Calculated properties

Calculations on monoclinic HfRbCsBr4I2 [No. 8] with rSCAN yield an energy of mixing from Rb2HfBr4I2 and Cs2HfBr4I2 in the C2/m structure of 2.643 meV/atom.